DFT results

Task: estimate the r²SCAN+U result for Cr2(PO4)(P2O7) (C2/c).
Answer: Cr phonon band center 322 cm-1, P phonon band center 615 cm-1 and O phonon band center 519 cm-1

Task: estimate the r²SCAN result for Rb3PtH5 (P4/mbm).
Answer: Rb phonon band center 66 cm-1, Pt phonon band center 74 cm-1 and H phonon band center 960 cm-1

Task: estimate the r²SCAN+U result for TlCrMo2O8 (Pnma).
Answer: Tl phonon band center 43 cm-1, Cr phonon band center 306 cm-1, Mo phonon band center 298 cm-1 and O phonon band center 436 cm-1

Task: estimate the r²SCAN result for PdRhF6 (R-3).
Answer: mean vibrational frequency 296 cm-1, Debye temperature from the mean phonon frequency 568 K, largest phonon DOS gap 24 cm-1, vibrational zero-point energy 55.0 meV per atom and specific heat at constant volume at 298 K 0.509 J/g·K

Q: What does r²SCAN+rVV10 give for In2AsP (I-42d)?
A: The In phonon band center is 121 cm-1, the As phonon band center is 176 cm-1 and the P phonon band center is 289 cm-1.

Q: What does r²SCAN give for K3AuSn4 (Pmmn)?
A: The K phonon band center is 89 cm-1, the Au phonon band center is 67 cm-1 and the Sn phonon band center is 99 cm-1.

Q: What does r²SCAN+rVV10 give for ZnGaAlTe4 (I-4)?
A: The Zn phonon band center is 136 cm-1, the Ga phonon band center is 162 cm-1, the Al phonon band center is 283 cm-1 and the Te phonon band center is 107 cm-1.

Q: What does r²SCAN give for ordered ZrSb0.5P0.5 (P6_3/mmc)?
A: The Zr phonon band center is 166 cm-1, the Sb phonon band center is 137 cm-1 and the P phonon band center is 333 cm-1.

Task: estimate the r²SCAN+rVV10 result for alpha-tin monoxide (P4/nmm).
Answer: Sn phonon band center 134 cm-1 and O phonon band center 367 cm-1

Task: estimate the r²SCAN result for CeN (Fm-3m).
Answer: Ce phonon band center 136 cm-1 and N phonon band center 289 cm-1

Q: What does r²SCAN give for orthorhombic nickel germanide (Pnma)?
A: The Ni phonon band center is 192 cm-1 and the Ge phonon band center is 179 cm-1.

Q: What does r²SCAN give for Tl2Ni3Se4 (Fmmm)?
A: The Tl phonon band center is 33 cm-1, the Ni phonon band center is 184 cm-1 and the Se phonon band center is 149 cm-1.

Q: What does r²SCAN+rVV10 give for gold(I) iodide (P4_2/ncm)?
A: The Au phonon band center is 68 cm-1 and the I phonon band center is 93 cm-1.

Q: What does r²SCAN give for Cr2TiS4 (C2/m)?
A: The Cr phonon band center is 221 cm-1, the Ti phonon band center is 202 cm-1 and the S phonon band center is 261 cm-1.

Q: What does r²SCAN give for chalcopyrite cadmium silicon arsenide?
A: The Cd phonon band center is 100 cm-1, the Si phonon band center is 332 cm-1 and the As phonon band center is 175 cm-1.

Task: estimate the r²SCAN+rVV10 result for Tl2MnGeTe4 (I-42m).
Answer: mean vibrational frequency 94 cm-1, Debye temperature from the mean phonon frequency 181 K, largest phonon DOS gap 24 cm-1, vibrational zero-point energy 17.6 meV per atom and specific heat at constant volume at 298 K 0.186 J/g·K

Q: What does r²SCAN+U give for CrSnO4 (P21/c)?
A: The mean vibrational frequency is 397 cm-1, the Debye temperature from the mean phonon frequency is 761 K, the largest phonon DOS gap is 0 cm-1, the vibrational zero-point energy is 73.8 meV per atom and the specific heat at constant volume at 298 K is 0.465 J/g·K.

Q: What does r²SCAN+rVV10 give for In5As3Se3 (Pmm2)?
A: The In phonon band center is 122 cm-1, the As phonon band center is 176 cm-1 and the Se phonon band center is 134 cm-1.

Q: What does r²SCAN+U+rVV10 give for W2NCl8 (P-1)?
A: The W phonon band center is 148 cm-1, the N phonon band center is 463 cm-1 and the Cl phonon band center is 196 cm-1.

Q: What does r²SCAN give for L21 Ni2TiIn?
A: The Ni phonon band center is 141 cm-1, the Ti phonon band center is 212 cm-1 and the In phonon band center is 148 cm-1.

Q: What does r²SCAN give for BaCaV2O7 (Pnma)?
A: The Ba phonon band center is 85 cm-1, the Ca phonon band center is 217 cm-1, the V phonon band center is 413 cm-1 and the O phonon band center is 421 cm-1.

Task: estimate the r²SCAN result for RbMnO4 (Pnma).
Answer: Rb phonon band center 73 cm-1, Mn phonon band center 439 cm-1 and O phonon band center 428 cm-1

Task: estimate the r²SCAN+U result for ZnNi3O7 (R-3).
Answer: Zn phonon band center 188 cm-1, Ni phonon band center 375 cm-1 and O phonon band center 516 cm-1

Task: estimate the r²SCAN result for stannite-type copper cadmium tin sulfide.
Answer: Cu phonon band center 108 cm-1, Cd phonon band center 97 cm-1, Sn phonon band center 141 cm-1 and S phonon band center 258 cm-1